First-principles data

According to VASP (PBE), Ag grown on Pd(100) at 252 K with a deposition rate of 0.01 ML/s has a step-descent barrier of 0.469 eV, a log₁₀ of the island number density in cm⁻² of 12.64, a bare seed fraction at 1 ML of 20.8 % and an atoms exchanged into the seed of 0.0 %. According to DFT (PBE), Al deposited on Al(100) at 235 K at a rate of 0.1 ML/s has a step-descent barrier of 0.416 eV. At the VASP (PBE) level, Au grown on Pd(100) at 390 K with a deposition rate of 0.1 ML/s shows a step-descent barrier of 0.497 eV, a log₁₀ of the island number density in cm⁻² of 12.22, a bare seed fraction at 1 ML of 1.23 % and an atoms exchanged into the seed of 0.2 %.